Calculated properties

Compound, Symmetry, Functional, Heat of formation [eV/atom], lab value
Tl3BrI2, P4/mmm, DFT (LDA), -0.91, -
MnS2 (manganese disulphide), Fd-3m, rev-vdW-DF2, -0.69, "MnS2 (hauerite, Pa-3): formation enthalpy = -223.8 kJ/mol (298 K)"